DFT results

Calculations on a Ga atom (bonded to 4 O; 2.58 Å from the defect) at interstitial H (charge +1; as a hydroxyl; nearest metals Zn at 2.5 Å, Ga at 2.5 Å, Ga at 2.5 Å, Ga at 2.6 Å and Zn at 2.8 Å) in amorphous Ga-Zn oxide (Ga:Zn = 1:1) with HSE06 on r²SCAN geometries (remark: such values missed their lab check; a learned potential made the glass; includes a lasting rearrangement of the glass) yield a quadrupole coupling C_Q of ⁷¹Ga of 9.4 MHz.

With LDA on PBEsol geometries, we obtain for Ag randomly substituted for Al in tetragonal copper dialuminide (I4/mcm) (6.2 per 100 lattice sites, or 9% of the Al sites) a density of states at the Fermi level of 0.36 states/(eV atom).